Calculated properties

Task: estimate the HISS result for In on Si's site next to Sn on Si's site in diamond cubic Si (Fd-3m) (net spin 1 μB at charge 0 and 0 μB at charge -1) (remark: the pair isn't bound at some charges; from an extrapolated curve; such barriers missed their lab check, and real ones can be far lower).
Answer: classical capture barrier from the configuration-coordinate curves (electron capture at charge 0) 0.79 eV and classical capture barrier from the configuration-coordinate curves (hole capture at charge -1) 0.23 eV

Q: What does r2SCAN give for SrF2 (No. 225) (cubic fluorite phase, [100] tensile loading, zero lateral and shear stresses) (remark: past the first instability in r2SCAN)?
A: The distance between the F-F neighbours that the load stretches most (at 17.5% tensile strain) is 3.401 Å, the distance between the F-F neighbours that the load stretches most (at 20% tensile strain) is 3.473 Å, the distance between the F-F neighbours that the load stretches most (at 22.5% tensile strain) is 3.546 Å, the distance between the F-F neighbours that the load stretches most (at 25% tensile strain) is 3.618 Å, the distance between the F-F neighbours that the load stretches most (at 27.5% tensile strain) is 3.690 Å and the distance between the F-F neighbours that the load stretches most (at 30% tensile strain) is 3.763 Å.

Task: estimate the ωB97M-V//r2SCAN+rVV10 result for the reaction Ga(SCH3)2* + F* + CH3SH(g) → Ga(SCH3)3* + HF(g) at a top Ga atom (originally bonded to 5 F) on 5-coordinated surface site of GaF3 (01-12) (surface unit cell of 2.01 nm²) (remark: not checked against measurements; a state may be metastable).
Answer: reaction energy of the ligand's uptake 0.79 eV

Task: estimate the rev-vdW-DF2 result for the band of the Zn-C stretch of CH2 bonded to C and Zn (one mode per cell) at the reacting site after the step O-SiMe3* + ZnEt2 → O-ZnEt* + SiMe3Et (earlier: SiMe3(NMe2) binds at O-H and loses NMe2 as HNMe2) on α-cristobalite SiO2(101) slab bearing 4.9 single silanols (≡Si-OH) per square nanometer of surface (1.6 nm² supercell) (remark: the product may have lower forms).
Answer: mean length of the stretching bonds 1.935 Å

Q: What does r2SCAN give for an O atom (bonded to 1 In, 1 Ga and 1 Zn; 3.23 Å from the defect) at an O vacancy holding one H (charge -1; as H on metal; the missing O was bonded to 3 In and 1 Zn; nearest metals Zn at 1.7 Å, In at 1.9 Å, In at 2.0 Å, In at 2.4 Å and Ga at 3.7 Å) in amorphous In-Ga-Zn oxide (In:Ga:Zn = 2:1:1) (remark: such values missed their lab check; a learned potential made the glass; it may ionize in a larger cell; metals trap two of the electrons, and in HSE06 such forms are almost never as stable as charge +1)?
A: The quadrupole coupling C_Q of ¹⁷O is 5.26 MHz and the field-gradient asymmetry η is 0.40.

Task: estimate the r2SCAN result for an O vacancy holding one H in amorphous Sn-Zn oxide (Sn:Zn = 1:2) (charge +1, with H bonded to Zn at 1.69 Å, Sn at 1.86 Å, and 2.64 Å from the nearest O) (remark: a learned potential made the glass; this method's wavenumbers just missed their lab check).
Answer: highest harmonic wavenumber of H 1660 cm-1 and Bader charge of H -0.44 e

Task: estimate the RPBE//r2SCAN+rVV10 result for the etch step (*Ge)2(*GeH)Ge(OH) + H2O(g) + NH3(g) → (*Ge)2Ge(OH)2 + *GeH2 + NH3(g) (H2O breaking the Ge-Ge dimer bond, with NH3 as the proton's relay) on (2×1)-reconstructed Ge(100) surface with each dimer atom capped by a single H (1.28 nm² supercell) (remark: not checked against measurements).
Answer: co-adsorption energy of both molecules before reaction (negative if bound) -0.27 eV

Q: What does HSE06 give for P on Si's site next to Si on Hf's site in HfSiO4 (I41/amd) (in its lowest form at each charge) (remark: not checked against measurements)?
A: The change in formation energy at a hydrostatic volume change of -1.5% (charge +1, Fermi level at the valence band top) is -308 meV, the change in formation energy at a hydrostatic volume change of +1.5% (charge +1, Fermi level at the valence band top) is 214 meV, the change in formation energy at -2% biaxial strain in the (001) plane (charge +1, Fermi level at the valence band top) is -984 meV, the change in formation energy at +2% biaxial strain in the (001) plane (charge +1, Fermi level at the valence band top) is 561 meV, the change in formation energy at -1% strain under uniaxial stress along [100] in the most favourable orientation (charge +1, Fermi level at the valence band top) is -226 meV and the change in formation energy at +1% strain under uniaxial stress along [100] in the most favourable orientation (charge +1, Fermi level at the valence band top) is 89 meV.

Q: What does r2SCAN+rVV10 give for the band of the Si-N stretch of N bonded to two C and Si (mixed with the symmetric N-C stretch of CH3 bonded to N; one mode per cell) at the reacting site before the step O-H* + O-SiMe2(NMe2)* → (O)2SiMe2* + HNMe2 (earlier: SiMe2(NMe2)2 binds at O-H and loses NMe2 as HNMe2) on amorphous InGaZnO4 with 6.9 OH/nm² (1.2 nm² supercell) (remark: one small patch, and a learned potential made the glass)?
A: The mean length of the stretching bonds is 1.783 Å, the Cartesian force constant between the bond's two atoms (along the bond) is 14.3 eV/Å² and the share of the named motion in the band is 48 %.

Task: estimate the ωB97X-D3(BJ) result for the product complex of the gas-phase ligand exchange Nb((CH3)3CN)(N(CH3)2)3 + Al(CH3)2Cl → Nb((CH3)3CN)(N(CH3)2)2Cl + Al(N(CH3)2)(CH3)2 (spin multiplicity 1).
Answer: Nb-N distance (bond that the reaction breaks) 2.26 Å, Nb-N Mayer bond order (bond that the reaction breaks) 0.50, Al-Cl distance (bond that the reaction breaks) 4.83 Å, Al-Cl Mayer bond order (bond that the reaction breaks) 0.00, Nb-Cl distance (bond that the reaction forms) 2.40 Å and Nb-Cl Mayer bond order (bond that the reaction forms) 0.95

Task: estimate the harmonic transition-state theory on r2SCAN+rVV10//rev-vdW-DF2 result for the reaction Mo((CH3)3CN)2(N(CH3)2)* → Mo((CH3)3CN)(N(CH3)2)* + (CH3)3CN* on Mo/Si-terminated tetragonal MoSi2(110) (remark: the same calculation in rev-vdW-DF2 missed its lab check on barriers; the saddle has no imaginary mode on a rigid slab).
Answer: log10 of the forward rate constant in s⁻¹ (200 °C) 5.8, log10 of the forward rate constant in s⁻¹ (300 °C) 7.0, log10 of the forward rate constant in s⁻¹ (400 °C) 7.8 and log10 of the backward rate constant in s⁻¹ (300 °C, per site at unit coverages) -3.1

Task: estimate the r2SCAN result for an interstitial chromium atom in ferroelectric LiNbO3 (remark: this charge state isn't settled).
Answer: distance from the Cr atom to its nearest neighbour, O (charge 0) 2.03 Å

Q: What does rev-vdW-DF2 give for the reaction Ru(PhEt)(chd)* → Ru(cyclo[C(CHCH3)CHCHCHCHCH])(chd)* + H* on Ru(0001) precovered with 7.5 CO per nm² (1.59 nm² cell, PhEt: ethylbenzene, chd: 1,3-cyclohexadiene) (remark: the barrier may be too high, as the path starts above the reactants' lowest state)?
A: The C-H distance in the transition state (breaking bond) is 1.48 Å, the magnitude of the transition state's imaginary frequency (rigid slab) is 732 cm-1, the net Bader charge on the adsorbate in the transition state is 0.33 e and the zero-point correction to the forward barrier is -0.16 eV.

Task: estimate the harmonic transition-state theory on RPBE//rev-vdW-DF2 result for Cl atom transfer from adsorbed Al(C2H5)Cl2 to the Al-terminated Ni2Al3(10-11) surface, leaving Al(C2H5)Cl*.
Answer: log10 of the forward rate constant in s⁻¹ (200 °C) 9.5, log10 of the forward rate constant in s⁻¹ (300 °C) 10.1, log10 of the forward rate constant in s⁻¹ (400 °C) 10.6, log10 of the backward rate constant in s⁻¹ (300 °C, per site at unit coverages) 10.6 and log10 of the reaction probability per collision from the gas (300 °C) 0.0

Q: What does r2SCAN with HSE06 band edges give for an interstitial palladium atom in ordered Mg0.25Zn0.75Se (No. 215) (ordered alloy, at the chemical-potential limit that minimizes the defect formation energy, μ_Pd = -0.17 eV referenced to the element) (remark: a lower state may be missing; the defect may not keep this charge in a larger cell; an unsure finite-size correction; not checked against measurements)?
A: The formation energy with Fermi level at valence band top (charge +3) is 1.11 eV.

Q: What does r2SCAN molecular dynamics give for the recoil ejection of MoH from the surface of initially bare Mo(110), then modified (added H: 14.3 per nm²) (kick along the outward normal to the group MoH as a whole with ligands that it shared with its neighbours, which has 10 Mo-Mo, 2 Mo-H and 2 H-Mo bonds to the surface and whose Mo lies 1.08 Å below the highest atom, 0.84 nm² cell at 0 K) (remark: this method missed its lab check on differences between elements' cohesive energies; it passes close to another atom)?
A: The threshold recoil energy (at which the Mo leaves as Mo) is 8.21 eV.

Task: estimate the r2SCAN ΔSCF on r2SCAN+rVV10 geometries result for a surface Ti atom (bonded to 6 O; 1.5 Å below the adsorbate-free surface's top heavy atom) beside intact adsorbed SiCl4 on OH-terminated anatase TiO2(001) (4.7 terminal OH nm⁻²) (at a coverage of 0.78/nm²) (remark: its lab check passed, but had no case like this; the real surface's full reconstruction is left out; less sure for a transition metal in a compound).
Answer: initial-state part of the Ti 2p3/2 shift (relative to the substrate's own line) -0.40 eV

Task: estimate the HSE06 result for an As vacancy in the interfacial region between HfO2 and the Ga-terminated GaAs(001) substrate (IF 1, upper cation-terminated (001) GaAs face against HfO2, depth 4.7 Å in GaAs, NN: 4 Ga) (remark: one site in one model; a metastable level; this method missed its lab check; includes rebonding).
Answer: vertical level above valence band of GaAs (charge +1 to 0) 1.18 eV, relaxation energy after the vertical transition (charge +1 to 0) 0.48 eV, vertical level above valence band of GaAs (charge 0 to +1) 0.25 eV, relaxation energy after the vertical transition (charge 0 to +1) 0.45 eV and mass-weighted displacement ΔQ between the charge states (+1/0) 5.9 amu^½ Å

Task: estimate the r2SCAN result for a Ga atom (bonded to 5 O; 2.92 Å from the defect) at interstitial H (charge -1; as H on metal; nearest metals In at 1.8 Å, In at 1.9 Å, Ga at 2.9 Å, Ga at 3.0 Å and Ga at 3.1 Å) in a-In–Ga–Zn–O with cation ratio In:Ga:Zn = 3:2:1 (remark: such values missed their lab check; a learned potential made the glass; usually not the lowest form at this charge; includes a lasting rearrangement of the glass).
Answer: quadrupole coupling C_Q of ⁷¹Ga -8.1 MHz and field-gradient asymmetry η 0.20

Task: estimate the HSE06-D3(BJ)//r2SCAN+rVV10 result for the reaction AlCl3(CO)* + CO(g) → AlCl3(CO)2* at a top Al atom (originally bonded to 3 O) on α-Al2O3 (0001), clean surface (surface unit cell of 1.37 nm²) (remark: not checked against measurements; a state may be metastable; the last uptake includes an O atom's return to its site).
Answer: reaction energy of the ligand's uptake -0.23 eV

Q: What does HSE06 + a hydrogenic model with r2SCAN's band mass give for an interstitial platinum atom in tausonite (SrTiO3) (remark: a lower state may be missing; spin-orbit coupling matters here, and is left out; less sure for a partly filled d or f shell; the host's gap is unsure; this method missed its lab check)?
A: The transition level above valence band (+2/+1) is 3.33 eV and the transition level below conduction band (+2/+1) is 0.00 eV.

Task: estimate the LAK on r2SCAN geometries result for an O atom (bonded to 1 In and 3 Ga; 3.97 Å from the defect) at an O vacancy holding two H (charge +2; as one H on metal and a hydroxyl; the missing O was bonded to 2 In and 1 Ga; nearest metals Ga at 1.8 Å, In at 2.3 Å, In at 2.9 Å, In at 3.7 Å and Ga at 3.7 Å) in a-InGaO (In:Ga = 1:1) (remark: such values missed their lab check; a learned potential made the glass).
Answer: quadrupole coupling C_Q of ¹⁷O 1.79 MHz

Q: What does r2SCAN+rVV10 give for planar-constrained hexagonal h-GaN with 16.7% of the cations replaced by Ca and 16.7% by Ti (Ga32Ca8Ti8N48 SQS supercell, one configuration, coherent with wurtzite (0001) at +2% biaxial strain) (remark: not checked against measurements)?
A: The energy relative to the wurtzite film is 284.4 meV per formula unit.

Task: estimate the PBEsol result for polar orthorhombic (Pca21) HfO2 with Lu on 6.25% of the cation sites and compensating vacancies on 1.56% of the O sites (film orientation (111), biaxial strain -2%, alloy model: one Hf30Lu2O63 SQS, domain state: single, tensor axes: 1 = long axis, 3 = P direction from the fluorite reference) (remark: not checked against measurements).
Answer: piezoelectric constant e33 -1.48 C/m², piezoelectric constant e31 -0.92 C/m², piezoelectric constant e32 -1.36 C/m², piezoelectric constant e15 -0.09 C/m² and piezoelectric constant e24 0.72 C/m²